## Ag3As11 (Cm)
r²SCAN+rVV10 results
Ag 4d orbital occupancy per atom: 9.8
occupied Ag 4d band centre relative to the VBM: -4.36 eV
As 4s orbital occupancy per atom: 1.7
occupied As 4s band centre relative to the VBM: -11.11 eV
As 4p orbital occupancy per atom: 3.4
occupied As 4p band centre relative to the VBM: -3.72 eV

## TaNb₂In (P4/mmm)
r2SCAN results
CIE L*: 80
CIELAB a* (+ red, − green): -2
b* value: 3
CIE 1976 a,b chroma: 3

## YCuZnAs2 (P3m1)
r²SCAN shifted to the HSE06 gap results
ordinary-ray index of refraction at a wavelength of 589 nm: 4.90
RI at 589 nm (along c): 4.61

## AlHf3N2 (P63/mmc)
r2SCAN results
average Bader volume of Al: 21.4 Å^3
average Bader volume of Hf: 13.5 Å^3
average Bader volume of N: 11.8 Å^3

## Tl₂MnGeBr₆ (R3̄)
r²SCAN+U+rVV10 results
energy separation to the next valence band of the same spin: 0.29 eV

## C₁₄H₉BrOS (P2₁)
r²SCAN+rVV10 results
n-type DOS effective mass: 2.7 m₀
Nc at 300 K: 1.1e+20 cm⁻³
energy separation between the two lowest conduction bands: 0.00 eV
valence-band hole effective mass: 10 m₀
effective hole mass for density of states calculations: 13 m₀
valence band effective density of states Nv at 300 K: 1.1e+21 cm⁻³

## Mg₆GaGe₂ (Immm)
r2SCAN results
reflectance at 450 nm: 59 %
reflectance at 550 nm: 44 %
reflectance at 633 nm: 36 %
reflectance at 650 nm: 34 %

## TaCrPd₆ (P4/mmm)
r2SCAN results
EFG tensor eigenvalue Vzz for Ta: -3.81 ×10²¹ V/m²
asymmetry parameter η of the Ta EFG tensor: 0.00
absolute value of the nuclear quadrupole coupling constant of tantalum: 292 MHz
highest nuclear quadrupole resonance frequency of tantalum: 62.5 MHz
EFG tensor eigenvalue Vzz for Cr: -1.97 ×10²¹ V/m²
asymmetry parameter η of the Cr EFG tensor: 0.00

## Ta₂VSe₂S₄ (Cm)
r²SCAN+rVV10 results
effective hole mass parallel to a: 3.1 m₀
effective mass of holes in the b direction: 4.1 m₀
hole effective mass mh* normal to the (001) plane: 45 m₀

## CrSeCl (P3m1)
r²SCAN+rVV10 results
Cr magnetic moment: 2.93 μB
Se magnetic moment: -0.18 μB

## Ca₃Au₄In₄ (Immm)
r2SCAN results
E_f: -0.7 eV per atom

## Rb₆MnS₄ (P6₃mc)
r²SCAN+rVV10 results
E_f: -1.3 eV per atom

## Ca₅Ag₄Sn (P4/mmm)
r2SCAN results
Ag 4d orbital occupancy per atom: 9.9
centroid of the occupied Ag 4d PDOS (EF = 0): -5.03 eV
Sn 5s orbital occupancy per atom: 1.8
centroid of the occupied Sn 5s PDOS (EF = 0): -7.10 eV
Sn 5p orbital occupancy per atom: 3.6
centroid of the occupied Sn 5p PDOS (EF = 0): -1.89 eV

## UCl₂F₂ (C2/m)
r²SCAN+rVV10 results
magnitude of the U spin magnetic moment with spin-orbit coupling: 1.46 μB
net μ_spin (SOC): 1.91 μB per formula unit

## CoRhZnAl (F4̄3m)
r2SCAN results
d ln μ/d ln V of the magnetic moment μ: 2.23
K: 169 GPa

## Ba₂NdSbO₆ (Fm3̄m)
r2SCAN results
nearest-neighbour Sb–O distance: 1.99 Å
nearest-neighbour Nd–O distance: 2.31 Å
nearest-neighbour Ba–O distance: 3.04 Å